Calculations on a surface Co atom (bonded to 7 Si, and to Ga of the adsorbate; 0.6 Å below the adsorbate-free surface's top heavy atom) beside reacted GaEt3 (split into C4H10Ga (on Co and Si) and C2H5 (on Si)) on clean Si-Co-Si trilayer-terminated CoSi2(111) (surface coverage 0.91 nm⁻²) with r2SCAN+rVV10 (remark: other products may be lower) yield a length of the shortest cobalt–silicon bond of 2.24 Å, a maximum Co–Si bond length of 2.36 Å and an interatomic distance of the Co-Ga bond (substrate to adsorbate) of 2.52 Å.